According to DFT (PBEsol), a (110)-oriented Al3ZnCo2 surface [P4/mmm] (t_film = 8.1 Å) has a density of states within about 0.2 eV of the Fermi level of 0.571 states/eV per atom, a spin polarisation near the Fermi level of -7.36 % and a largest spin moment on one atom of 0.134 μB.